bare monoclinic ZrO2(-111), surface Zr atom (bonded to 6 O, and to O of the adsorbate; 1.4 Å below the adsorbate-free surface's top heavy atom; one of 2 alike) beside intact adsorbed O3, coverage 0.75 per nm²; r2SCAN+rVV10; shortest bond length Zr-O: 2.02 Å; longest bond length Zr-O: 2.33 Å; bond length Zr-O (to the adsorbate): 2.25 Å